{"compound": "orthorhombic Ca₃VN₃ (001) with a cubic Ca (110) overlayer", "method": "r2SCAN+rVV10", "remark": "this method failed a lab check: work of separation", "work of separation [J/m²]": 1.11}
{"compound": "tetragonal NbPd₃ (101) with a bcc Na (110) overlayer, fit 4", "method": "r2SCAN+rVV10", "work of separation [J/m²]": 1.82, "shortest distance across [Å]": 2.78, "contact potential [eV]": -1.68}
{"compound": "trigonal CaMg₂As₂ (10-11) with an orthorhombic Ag₂BaSnS₄ (010) overlayer", "method": "r2SCAN+rVV10", "work of separation [J/m²]": 0.397, "shortest distance across [Å]": 2.51, "interface dipole [eV]": 0.275}
{"compound": "cubic Mg₃NF₃ (100) with an orthorhombic YF₃ (010) overlayer", "method": "r2SCAN+rVV10", "work of separation [J/m²]": 0.540, "shortest distance across [Å]": 2.03, "interface dipole [eV]": 0.620}